Simulation summary

W(110) with 3.5×10¹⁴ cm⁻² F adsorbed on the terrace, etch step *WO2F + *F → WO2F2(g) (the W is an adatom, and takes F from the terrace), cell area 1.13 nm² | RPBE//r2SCAN+rVV10 (remark: not checked against measurements; other bonds change too) | energy change of reaction through to fully separated products: 2.40 eV | energy change of the surface reaction up to the adsorbed products, without desorption: -0.08 eV | E_des(product): 2.48 eV